First-principles data

When Ba4Si5Ge3 [C2] is calculated with PET-OMat-S (machine-learned potential), the formation enthalpy is -0.38 eV per atom.

We ran PBEsol on the (110) face of orthorhombic TiMoSi4 [F222, no. 22] (8.1-Å-thick slab) and found that its workfunction is 4.31 eV.

When the (110) face of zinc-blende aluminum phosphide (9.7-Å-thick slab) is calculated with PBE+D3, the E_vac − E_CBM is 4.67 eV.

We ran optB88-vdW on a sheet of InSbTe3 [R3m] (2 layers) (remark: doubtful) and found that its ionization energy is 4.71 eV.

We ran PBE on monoclinic In3Al3AsP2Bi3 [Cm, no. 8] and found that its S-wave velocity of the polycrystalline material is 2.080 km s⁻¹ and its Debye characteristic temperature from elastic data is 221.6 K.

When a substitutional O impurity at the N site (next to 1 Hf, 1 Ti and 4 Zr) in monoclinic HfZr2Ti2N5 [Cm, no. 8] (site fraction 1/15) is calculated with PBE, the electronic density of states near the Fermi level (within about 0.4 eV) is 0.375 states/eV per atom.

When the (0001) face of C40 niobium disilicide (6.6-Å-thick slab) is calculated with LDA, the electronic density of states near the Fermi level (within about 0.2 eV) is 0.899 states/eV per atom.

We ran LDA (VWN) on a substitutional In impurity at the Sn site in 1T-tin diselenide [P-3m1, no. 164] (site fraction 1/9) (remark: doubtful) and found that its cell spin magnetic moment is 0.427 μB and its largest local magnetic moment (spin contribution) is 0.055 μB.